Computed values

a freestanding (100)-oriented antipolar Pbca HfO2 thin film with a thickness of 3 cation layers (indexing cell: 10.0 × 5.2 × 5.0 Å, adsorbates: none) was studied in r2SCAN on r2SCAN+rVV10 geometries (remark: not checked against measurements), where its relative energy of the parent bulk polymorph, referenced to bulk monoclinic P21/c equals 44.1 meV per cation. an isolated slab with 8 metal-atom layers built from bulk P42/nmc Hf0.5Zr0.5O2 in the (112) orientation (Miller indices referred to a 3.6 × 3.6 × 5.2 Å cell, alternating Hf and Zr planes, 3 H2O adsorbed per 37 Å² cell on each surface) was studied in LDA on r2SCAN+rVV10 geometries (remark: not checked against measurements), where its relative energy of the parent bulk polymorph, referenced to bulk monoclinic P21/c equals 84.7 meV per cation.